First-principles data

| crystal | space group | method | mean-field Curie temperature from energy mapping [K] |
|---|---|---|---|
| Ac2CoMnO6 | C2/m | r²SCAN+U fit to orders, mean field | 497 |